First-principles data

With MACE-MPA-0 (machine-learned potential), we obtain for Ag2Na4I5Cl [C2/m] (remark: doubtful: the cell and its end members may not have kept one structure) an energy of mixing from Na2AgCl3 and Na2AgI3 in the Immm structure of 0.120 meV/atom.